Calculated properties

Zr2CoCu [Pm], +1.5% [001] uniaxial strain, lateral dimensions fixed by DFT (LDA) → density of states within about 0.2 eV of the Fermi level 0.904 states/eV per atom, mean Fermi velocity 2.263 10⁵ m/s
NbSnSe2Te2 [P2/m] by r2SCAN+rVV10 → density of states within about 0.2 eV of the Fermi level 0.367 states/eV per atom